DFT results

* Co2O3 (space group R-3c): r2SCAN, averaged at 300 K mean hole effective mass mh* 5.58 m_0
* Ca6CBi2O (space group Fm-3m): r2SCAN+rVV10 total magnetic moment per atom 0.00 μB per atom